gas-phase dissociative ionization e⁻ + HfMe(NMe2)2 → HfMe(NMe2)⁺ + NMe2 + 2 e⁻ | B2GP-PLYP-D3(BJ)//ωB97X-D3(BJ) (remark: not checked against measurements) | thermochemical reaction threshold ΔE(0 K) 9.97 eV
bare, unpassivated amorphous InGaZnO₄, C atom (bonded to 3 H and C) of intact adsorbed acetic acid, surface coverage 0.86 nm⁻² | r2SCAN on r2SCAN+rVV10 geometries (remark: one small patch, and a learned potential made the glass; at best metastable, as a reacted form is lower) | C Bader charge (ground state) -0.04 e | final-state Bader charge of C, including the core-hole charge -1.13 e | number of electrons gained by the adsorbate on core-hole formation from Bader analysis, which overestimates the charge transfer 0.11
two-atom system of uncharged B and Sc in free space, lowest state identified, spin-unrestricted SCF | scalar-relativistic CCSD(T) (remark: unlike r2SCAN's) | excess of α over β electrons at an interatomic distance of 0.15 Å 0.00 | excess of α over β electrons at an interatomic distance of 0.2 Å 0.00
amorphous In-Ga-Zn oxide (In:Ga:Zn = 10:1:1), O atom (neighbours Zn at 1.98 Å (which has 4 O), Zn at 1.99 Å (5 O), In at 2.13 Å (5 O), In at 2.14 Å (5 O)), defect-free, quenched sample 4, 1 eV broadening, energy scale calibrated to ZnO's measured peak | LAK with a full core hole on r2SCAN geometries (remark: such values missed their lab check; a learned potential made the glass) | oxygen K-edge XAS onset (0.25 Mb cross-section threshold) 531.67 eV | spectral centroid E_c of the oxygen K-edge absorption in the range 528 to 548 eV 538.80 eV | O K-edge NEXAFS peak position (1st of 3) 534.5 eV | energy of the 2nd of 3 peaks in the O K-edge XANES 538.8 eV | energy of the 3rd of 3 absorption maxima at the oxygen K edge 543.3 eV